{"compound": "bare W(110)", "system": "surface W atom (bonded to H and 10 W, and to C of the adsorbate; level with the adsorbate-free surface's top heavy atom) beside intact adsorbed Pt(MeCp)Me3, coverage 0.88 per nm²", "method": "RPBE ΔSCF on r2SCAN+rVV10 geometries", "remark": "its lab check passed, but had no case like this; partly dissociated, with a bond stretched by over 18%; at best metastable, as a reacted form is lower", "W 4f7/2 core-level binding energy relative to EF (calibrated against one experimental peak) [eV]": 31.18, "W 4f7/2 binding energy shift relative to the substrate peak [eV]": -0.21}